First-principles data

| Formula | Symmetry | Case | Method | Remark | Smallest-magnitude principal value of the ¹⁷O hyperfine tensor [MHz] | Intermediate-magnitude principal value of the ¹⁷O hyperfine tensor [MHz] | Largest-magnitude principal value of the ¹⁷O hyperfine tensor [MHz] | Core contribution to the ¹⁷O Fermi contact term [MHz] |
|---|---|---|---|---|---|---|---|---|
| polar orthorhombic HfO2 | Pca21, #29 | lanthanum substituting for hafnium, charge +1, spin 1, about C1 symmetry, nucleus: O with 3 Hf at 2.13 to 2.24 Å and 1 O at 2.29 Å, with the most spin | HSE06 | a lower, rearranged state exists; the defect's images may have set the spin's place; the electron may be partly the host's own | 17.4 | 18.1 | -120 | 39.5 |